| Compound | Space group | Theory | Result |
|---|---|---|---|
| iron(III) iodate | P63 | r²SCAN | elastic constant (C11) 73.1 GPa; elastic constant (C12) 23.7 GPa; elastic constant (C13) 26.5 GPa; elastic constant (C33) 31.8 GPa; elastic constant (C44) 20.9 GPa |
| Zn2Sn2SbP3 | C2 | r²SCAN+rVV10 | elastic constant (C46) 0.0 GPa |